First-principles data

| compound | space group | case | method | remark | result |
|---|---|---|---|---|---|
| monoclinic hafnia | P21/c, #14 | complex formed by substitutional C on the O site and substitutional Mg on the Hf site, charge -1, spin 1/2, on the O site with 3 Hf at a mean 2.08 Å, about C1 symmetry, nucleus: O with 4 Hf at 2.15 to 2.22 Å, 2.65 Å from the atom with the most spin | PBEsol on HSE06 geometries | this charge is never the stable one | ¹⁷O Fermi contact term -13.7 MHz; axial component of the ¹⁷O hyperfine tensor, (A∥ − A_iso)/2 -5.44 MHz; spin-up minus spin-down electron count in the atom's Voronoi cell 0.036 electrons |
| α-Al2O3 | R-3c | C on O's site next to Mg on Al's site, charge 0, spin 1/2, about C1 symmetry, nucleus: O with 4 Al at 1.83 to 1.98 Å, 2.5 Å from the atom with the most spin | r2SCAN on HSE06 geometries | in a test radical the isotropic part was over 25% off the all-electron value | ¹⁷O Fermi contact term -26.5 MHz; axial component of the ¹⁷O hyperfine tensor, (A∥ − A_iso)/2 -10.3 MHz |
| alpha-quartz SiO2 | P3221 | S on O's site next to Zr on Si's site, charge +1, spin 1/2, about C1 symmetry, nucleus: O with 1 Si at 1.61 Å and 1 Zr at 1.94 Å, 2.82 Å from the atom with the most spin | r2SCAN on HSE06 geometries | in a test radical the isotropic part was over 25% off the all-electron value | ¹⁷O Fermi contact term -17.7 MHz; axial component of the ¹⁷O hyperfine tensor, (A∥ − A_iso)/2 -6.59 MHz |
| monoclinic zirconium dioxide | - | complex formed by substitutional Si on the Zr site and substitutional Ta on the Zr site, charge 0, spin 1/2, about C1 symmetry, nucleus: O with 3 Zr at 2.07 to 2.17 Å, 2.8 Å from the atom with the most spin | DD-PBE0 on HSE06 geometries | this charge is never the stable one | ¹⁷O Fermi contact term -26.8 MHz; axial component of the ¹⁷O hyperfine tensor, (A∥ − A_iso)/2 -2.69 MHz; ¹⁷O quadrupole coupling constant -0.88 MHz; spin-up minus spin-down electron count in the atom's Voronoi cell 0.034 electrons |
| HZO (HfZrO4) | Pc, #7 | substitutional Cr on the Hf site, polar orthorhombic phase, Hf and Zr in alternate (001) planes, charge +1, spin 1/2, about C1 symmetry, nucleus: O with 1 Cr at 1.94 Å, 2 Zr at 2.17 to 2.30 Å and 1 Hf at 2.41 Å, 1.94 Å from the atom with the most spin | DD-PBE0 on HSE06 geometries | may be spin-contaminated | ¹⁷O Fermi contact term 2.53 MHz; axial component of the ¹⁷O hyperfine tensor, (A∥ − A_iso)/2 -5.96 MHz; ¹⁷O quadrupole coupling constant -3.61 MHz; spin-up minus spin-down electron count in the atom's Voronoi cell -0.004 electrons |
| hafnium silicate (HfSiO4) | I41/amd, #141 | substitutional La on the Hf site, charge 0, spin 1/2, about C1 symmetry, nucleus: O with 1 Si at 1.59 Å, 1 Hf at 2.11 Å and 1 La at 2.45 Å, 2.41 Å from the atom with the most spin | HSE06 hybrid DFT | the defect's images may have set the spin's place | ¹⁷O Fermi contact term -5.24 MHz; axial component of the ¹⁷O hyperfine tensor, (A∥ − A_iso)/2 -15.9 MHz; ¹⁷O quadrupole coupling constant 3.59 MHz; EFG asymmetry parameter η 0.56; spin-up minus spin-down electron count in the atom's Voronoi cell 0.087 electrons; net s-electron spin within the atom's projector augmented-wave sphere 0.001 electrons |